First-principles data

According to HSE06+D3(BJ), ordered Cd0.5Hg0.5Te [P2_1/c, monoclinic] has a calculated widest gap near the Fermi level of 1.333 eV and a calculated gap between filled and empty levels of 1.333 eV.

At the mBEEF level, Ba4Mg2RhCu [P-6m2, hexagonal] shows a density of states within about 0.4 eV of the Fermi level of 0.840 states/eV per atom.

According to HSE06+D3(BJ), a neutral Pt-on-Zr antisite (site 1 of 2) in Zr2SnPtSe8 [P3m1] (36-atom cell) has a calculated widest gap near the Fermi level of 0.666 eV and a calculated gap between filled and empty levels of 0.666 eV.

At the r2SCAN level, Al substituting for Si (site 1 of 4) in Ge2Si [Pmm2] (1 in 16) shows a lattice constant a of 3.958 Å, a lattice constant b of 3.948 Å, a lattice constant c of 16.83 Å, a mean distance from the doped site to its 4 nearest neighbours of 2.459 Å and a change in volume per atom of 0.470 %.

According to PBEsol, a thin (100)-oriented layer of TiAu (~14 Å thick, outermost Au replaced by Pt) has a work function of 4.38 eV.

According to rVV10, a freestanding sheet of Zr3TaTe8 [R-3m, rhombohedral] (1 layer thick) has a cleavage energy of 0.40 J/m².

At the PBEsol level, a (010)-oriented surface of Cd2ZnSeTe2 [Cmc2_1, orthorhombic] (11.4-Å-thick slab) shows a surface energy of 0.27 J/m².

According to TPSS, a (11-20)-oriented surface of potassium chromium disulfide [P-3m1, trigonal] (7.2-Å-thick slab) has a calculated band gap of 0.31 eV.

At the r2SCAN level, the (110) surface of K3CrH6 [Fm-3m] (5.9 Å film) shows a surface energy of 0.35 J/m².

According to r2SCAN+rVV10, HfTi2Se6 [P-31m] has a volume of 23.1 Å³ per atom.

According to PBEsol, a (110)-oriented surface of ScZrN2 [P4/mmm, tetragonal] (4.5-Å-thick slab) (remark: doubtful) has a work function of 2.18 eV.

At the r2SCAN level, a bismuth dopant on a scandium site (Bi_Sc) in BaScO3 [Pm-3m, cubic] (sublattice concentration 1/8) shows a density of states within about 0.4 eV of the Fermi level of 0.862 states/eV per atom.

According to PET-OMAD-S (machine-learned potential), La3Rh2In3 [C2/m] has a formation energy of -0.72 eV per atom.

At the r2SCAN level, Ag2SnBiTe4 [P2/m] shows a density of states within about 0.4 eV of the Fermi level of 0.274 states/eV per atom.

At the SCAN+rVV10 level, a (001)-oriented surface of CaAuGa [C2/m, monoclinic] (10.7-Å-thick slab) shows a work function of 3.09 eV.

According to PBEsol, a (110)-oriented surface of RuSn [Pm-3m, cubic] (13.6-Å-thick slab) (remark: doubtful) has a work function of 4.67 eV.

According to r2SCAN+SOC, a (100)-oriented surface of TiRh2Si [I4/mmm, tetragonal] (5.9-Å-thick slab) (remark: doubtful: it includes the strain energy of another functional's geometry) has a surface energy of 2.31 J/m².

According to HSE06, a scandium dopant on a zirconium site (Sc_Zr) in Zr2Zn3Al3 [Pmmm, orthorhombic] (sublattice concentration 1/8) (remark: doubtful) has a substitution energy of 0.28 eV.

At the PBEsol level, Sc3Zr3MnBiSb [P-6, hexagonal] (remark: doubtful: it relaxed to a cell whose proportions differ from the given one's by over 8%) shows a formation energy of -0.47 eV per atom.

According to MS1, K2AuBr5 [I4mm, tetragonal] has a hole mass (harmonic mean over directions) of 0.467 m_e.

At the PBEsol level, a titanium dopant on a scandium site (Ti_Sc) in Ra2ScSbO6 [Fm-3m, cubic] (sublattice concentration 1/4) shows a substitution energy of 2.30 eV.

At the r2SCAN level, a (11-20)-oriented surface of Pd2CuIn [P3m1, trigonal] (8.7-Å-thick slab) shows a density of states within about 0.2 eV of the Fermi level of 0.408 states/eV per atom.

At the MEAM (force field) level, Pd2Ni [I4/mmm, tetragonal] shows a shear modulus (Hill average) of 59.37 GPa, a Young's modulus (Hill average) of 161.3 GPa, an elastic constant C11 of 289.9 GPa, an elastic constant C12 of 122.2 GPa, an elastic constant C13 of 163.8 GPa and an elastic constant C33 of 227.9 GPa.

At the r2SCAN+D3(BJ) level, the (100) surface of SrMgZn2F8 [Cmmm] (10.1 Å film) shows an electron affinity of 4.26 eV.

According to LAK, an arsenic dopant on a selenium site (As_Se) (4-fold site) in CuBSe2 [C2/m, monoclinic] (sublattice concentration 1/16) has a density of states within about 0.4 eV of the Fermi level of 0.196 states/eV per atom.

According to PBEsol, a (001)-oriented surface of tetragonal palladium(II) fluoride (8.7-Å-thick slab) has a work function of 5.49 eV.

According to r2SCAN, cotunnite-type europium(II) chloride has a largest spin moment on one atom of 6.931 μB.

According to HSE12, a vanadium dopant on a molybdenum site (6-fold site) in tetragonal pentamolybdenum trisilicide (x_V = 10%) has a density of states within about 0.4 eV of the Fermi level of 0.374 states/eV per atom.

According to N12, NaCuP6O16 [C2/m, monoclinic] (remark: doubtful: the cell and its end members may not have kept one structure) has an energy of mixing from NaP3O8 and CuP3O8 in the C2/m structure of 12.28 meV/atom.

According to PBEsol, SrRuPb2O6 [P21/c] has a shortest distance between two atoms of 1.929 Å.

According to HSE06, a (100)-oriented surface of Ag2GeSSe2 [Cmc2_1, orthorhombic] (12.1-Å-thick slab) has a mean distance to the nearest neighbour of 2.400 Å, a distance between the film's outermost nuclei of 10.29 Å and a shortest distance between two atoms of 2.293 Å.

At the r2SCAN level, a (110)-oriented surface of TiPt2CuAl2 [P2/m, monoclinic] (11.3-Å-thick slab) shows a calculated band gap of 0.00 eV.